{"compound": "an O vacancy near the interface of amorphous HfO2 on monolayer WSe2", "system": "2.0 Å into the amorphous HfO2 from interface 1, at a site bonded to 3 Hf", "method": "HSE06+D3(BJ)", "remark": "one site in one model; one charge is only metastable; the defect moves or rebonds away from this site; includes a wider rearrangement of the stack; a lower structure may be missing; this method missed its lab check", "transition level above valence band of monolayer WSe2 (+2/+1) [eV]": 2.08, "transition level below conduction band of monolayer WSe2 (+2/+1) [eV]": -0.33, "transition level above valence band of amorphous HfO2 (+2/+1) [eV]": 4.44, "transition level below conduction band of amorphous HfO2 (+2/+1) [eV]": 1.12, "transition level above valence band of monolayer WSe2 (+2/0) [eV]": 1.84, "transition level below conduction band of monolayer WSe2 (+2/0) [eV]": -0.09}